formula & symmetry & functional & result \\
\hline
Sc2SbS & P-6m2 & r2SCAN & density 4.608 g/cm³; mean distance to the closest neighbouring atom 2.770 Å; length of lattice vector a 3.890 Å; lattice parameter c 6.704 Å; average nearest-neighbor distance at the 6-coordinate S site 2.736 Å \\
NaLuSe2 & R-3m & PBEsol & density 6.162 g/cm³; mean distance to the closest neighbouring atom 2.840 Å; length of lattice vector a 4.007 Å; lattice parameter c 20.69 Å; average nearest-neighbor distance at the 6-coordinate Lu site 2.792 Å \\
Cu2AlGaSe2Te2 & C2, #5 & HSE06 & density 5.329 g/cm³; mean distance to the closest neighbouring atom 2.483 Å; length of lattice vector a 8.299 Å; cell length b 11.52 Å; lattice parameter c 5.850 Å; β angle of the conventional unit cell 134.8 ° \\
ScBr2I & P63/mmc, #194 & r2SCAN & density 4.189 g/cm³; mean distance to the closest neighbouring atom 2.953 Å; length of lattice vector a 3.708 Å; lattice parameter c 22.08 Å; average nearest-neighbor distance at the 6-coordinate Sc site 2.702 Å \\
LaY2Au2Zn & I4mm, #107 & r2SCAN & density 8.883 g/cm³; mean distance to the closest neighbouring atom 3.113 Å; length of lattice vector a 5.168 Å; lattice parameter c 21.72 Å; mean Y–neighbor distance (8 nearest neighbors) 3.135 Å; mean La–neighbor distance (8 nearest neighbors) 3.199 Å \\
Ba2Cu & I4/mmm, #139 & r2SCAN & density 4.648 g/cm³; mean distance to the closest neighbouring atom 3.381 Å; length of lattice vector a 3.999 Å; lattice parameter c 15.11 Å; average nearest-neighbor distance at the 8-coordinate Cu site 3.381 Å \\
NbVB2 & Amm2, #38 & r2SCAN & density 6.693 g/cm³; mean distance to the closest neighbouring atom 2.072 Å; length of lattice vector a 3.067 Å; cell length b 3.177 Å; lattice parameter c 8.426 Å; average nearest-neighbor distance at the 7-coordinate V site 2.338 Å \\
HfIr2Cu & P4/mmm & r2SCAN & density 17.51 g/cm³; mean distance to the closest neighbouring atom 2.734 Å; length of lattice vector a 3.982 Å; lattice parameter c 3.747 Å; average nearest-neighbor distance at the 12-coordinate Ir site 2.761 Å \\
KAgTe & P63/mmc & HSE06 & density 4.662 g/cm³; mean distance to the closest neighbouring atom 3.081 Å; length of lattice vector a 4.802 Å; lattice parameter c 9.795 Å; average nearest-neighbor distance at the 12-coordinate K site 3.699 Å \\
Cu2MgCl4 & P-42m, #111 & r2SCAN & density 3.141 g/cm³; mean distance to the closest neighbouring atom 2.327 Å; length of lattice vector a 5.384 Å; lattice parameter c 5.347 Å; average nearest-neighbor distance at the 4-coordinate Mg site 2.355 Å \\
Ba2Sb2O7 & C2/m & PBEsol & density 4.800 g/cm³; mean distance to the closest neighbouring atom 2.016 Å; length of lattice vector a 6.943 Å; cell length b 11.23 Å; lattice parameter c 5.748 Å; β angle of the conventional unit cell 103.5 ° \\
Ti2Ga & Cmcm, #63 & r2SCAN & density 5.689 g/cm³; mean distance to the closest neighbouring atom 2.726 Å; length of lattice vector a 3.033 Å; cell length b 13.96 Å; lattice parameter c 4.561 Å; average nearest-neighbor distance at the 12-coordinate Ga site 2.848 Å \\
YTeO & Cmce, #64 & r2SCAN & density 6.193 g/cm³; mean distance to the closest neighbouring atom 2.464 Å; length of lattice vector a 13.33 Å; cell length b 6.135 Å; lattice parameter c 6.099 Å; average distance from the Te site to its first coordination shell 2.792 Å \\
Rb2K2BeP2 & R-3m, #166 & HSE06 & density 2.205 g/cm³; mean distance to the closest neighbouring atom 2.809 Å; length of lattice vector a 5.653 Å; lattice parameter c 26.13 Å; avg. NN distance (P) 1.986 Å \\
In3AlPSb3 & R3m & r2SCAN & density 5.101 g/cm³; mean distance to the closest neighbouring atom 2.655 Å; length of lattice vector a 4.455 Å; lattice parameter c 43.62 Å; average nearest-neighbor distance at the 4-coordinate In site 2.765 Å \\
Mg2Sn4S5Se & Pmm2, #25 & HSE06 & density 4.585 g/cm³; mean distance to the closest neighbouring atom 2.715 Å; length of lattice vector a 3.946 Å; cell length b 5.740 Å; lattice parameter c 12.20 Å; average nearest-neighbor distance at the 6-coordinate Sn site 2.912 Å \\